| Crystal | Case | Functional | Remark | Result |
|---|---|---|---|---|
| AlMe2Cl adsorbed on Si(100)-(2×1), with one OH and one H on each dimer, and every OH on the same side of the row | molecular adsorption, coverage 0.85 nm⁻² | HSE06-D3//r2SCAN+rVV10 | not checked against measurements; counts from the monomer, though the vapour can be largely dimers | E_ads (negative for stable adsorption) -1.65 eV |
| tBuCOOH adsorbed on bare Ru(0001) | molecular adsorption, coverage 0.99 nm⁻² | rev-vdW-DF2 | the same calculation in r2SCAN+rVV10 missed its lab check | E_ads (negative for stable adsorption) -1.07 eV |
| EtCOOH adsorbed on amorphous SiO2 with 2.1 OSiMe3 and 2.1 OH per nm² | molecular adsorption, coverage 0.69 nm⁻² | RPBE-D3//r2SCAN+rVV10 | not checked against measurements; distant slab atoms move, so it may depend on the cell's size; one small patch, and a learned potential made the glass; the surface is metastable, as it has a lower form; at best metastable, as a reacted form is lower in r2SCAN+rVV10 | E_ads (negative for stable adsorption) -0.63 eV |
| Si2H6 on β-Si3N4(0001) with surface coverages of 6.0 NH2/nm² and 6.0 NH/nm² | molecular adsorption, coverage 0.67 nm⁻² | HSE06-D3//r2SCAN+rVV10 | not checked against measurements | E_ads (negative for stable adsorption) -0.44 eV |
| BuOH adsorbed on hydroxylated monoclinic HfO2(-111), with 2.3 terminal OH and 2.3 bridging OH per nm² | molecular adsorption, coverage 0.76 nm⁻² | rev-vdW-DF2//r2SCAN+rVV10 | not checked against measurements | E_ads (negative for stable adsorption) -1.38 eV |
| aniline adsorbed on Mo(110), with half a layer of O in threefold hollows (2×1) | molecular adsorption, coverage 0.89 nm⁻² | r2SCAN+rVV10 | not checked against measurements | E_ads (negative for stable adsorption) -1.38 eV |
| ZnEt2 adsorbed on hydroxylated monoclinic ZrO2(-111), with 4.5 bridging OH per nm² | molecular adsorption, coverage 0.75 nm⁻² | HSE06-D3//r2SCAN+rVV10 | not checked against measurements; a bond of the surface opens | E_ads (negative for stable adsorption) -1.72 eV |
| MoO2Cl2/fluorinated rutile-SnO2(110) (F_t 4.7 nm⁻², F_br 4.7 nm⁻²) | molecular adsorption, coverage 0.78 nm⁻² | ωB97M-V//r2SCAN+rVV10 | not checked against measurements; depends on the slab's thickness; at best metastable, as a reacted form is lower in r2SCAN+rVV10 | E_ads (negative for stable adsorption) -0.62 eV |
| CF2/α-Al2O3(0001) adsorption system, fluorinated surface with 15.3 bridging fluorine atoms/nm² | molecular adsorption, coverage 0.73 nm⁻² | HSE06-D3//r2SCAN+rVV10 | not checked against measurements | E_ads (negative for stable adsorption) -0.14 eV |
| NH3 on clean AlN(10-10) | molecular adsorption, coverage 1.08 nm⁻² | HSE06-D3//r2SCAN+rVV10 | not checked against measurements | E_ads (negative for stable adsorption) -1.95 eV |
| SiI4 on the Si-precovered (7.3 atoms nm⁻²), Si-terminated tetragonal MoSi2(112) surface | simulation cell of 1.24 nm² in the surface plane | RPBE//rev-vdW-DF2 | the same calculation in rev-vdW-DF2 missed its lab check on clean surfaces; the search may have missed a lower arrangement of the layer | adsorption energy (negative values indicate binding) 0.35 eV |
| Co/Si-terminated CoSi(100) with adsorbed HN(CH3)2 | - | optB88-vdW//rev-vdW-DF2 | the same calculation in rev-vdW-DF2 missed its lab check | adsorption energy (negative values indicate binding) -1.51 eV; formation energy w.r.t. CH4(g) + NH3(g) + H2(g) 0.37 eV |
| BCl3 adsorbed on bare GaN(10-10) | coverage 1.01 per nm², intact | ωB97M-V//r2SCAN+rVV10 | not checked against measurements; at best metastable, as a reacted form is lower in r2SCAN+rVV10 | E_ads (negative for stable adsorption) -0.71 eV |
| AlCl3 adsorbed on hydroxylated wurtzite ZnO(0001), with 5.6 bridging OH per nm² | coverage 0.92 per nm², intact | HSE06-D3//r2SCAN+rVV10 | not checked against measurements; partly dissociated, with a bond stretched by over 18%; the slab has an unscreened polarization field; counts from the monomer, though the vapour can be largely dimers; at best metastable, as a reacted form is lower in r2SCAN+rVV10; a bond of the surface opens | E_ads (negative for stable adsorption) -4.16 eV |
| atomic O adsorbed on bare anatase TiO2(001) | adsorbate loading of 0.78 per nm² | HSE06-D3//r2SCAN+rVV10 | not checked against measurements; the real surface's reconstruction is left out; a bond of the surface opens | E_ads (negative for stable adsorption) -2.80 eV; adsorption energy referenced to half a gas-phase O2 molecule -0.09 eV |
| H2 on the 2×1 reconstructed Ge(100) surface terminated by one H per dimer atom | molecular adsorption, coverage 0.78 nm⁻² | rev-vdW-DF2//r2SCAN+rVV10 | not checked against measurements | E_ads (negative for stable adsorption) -0.05 eV |